compound	case	method	remark	excess normal force per unit width per face along the 6.81 Å cell edge (positive in tension) [N/m]	excess stress per surface transverse to the 6.81 Å cell edge (positive values tensile) [N/m]	magnitude of the excess shear stress per face along the 6.81 Å cell edge [N/m]
self-supporting (011)-cut sheet of orthorhombic HfO$_2$ (polar space group Pmn2_1, No. 31) made up of 8 layers of cations	surfaces labeled by the direction of P in the as-cut film, nothing adsorbed, axes of the 3.4 × 5.1 × 3.8 Å cell	r2SCAN+rVV10	not checked against measurements; the film left that phase as it relaxed, and what it became depends on the search; the phase may yet survive in DFT; a lower form may have been missed	8.56	-4.53	2.99